Simulation summary

SevenNet-0 (machine-learned potential) predicts that tetragonal CuIn4Mn3 (space group I4/mmm, No. 139) (remark: not the ground state) has a heat of formation of 0.18 eV atom⁻¹.
DFT (LDA) predicts that orthorhombic CoGa2Zr (space group Cmcm, No. 63) (remark: doubtful: it includes the strain energy of another functional's geometry) has a heat of formation of -0.62 eV atom⁻¹.